barium aluminum tungsten oxide Ba2Al2WO8 (#100) by DFT (r2SCAN) → formation enthalpy -3.02 eV per atom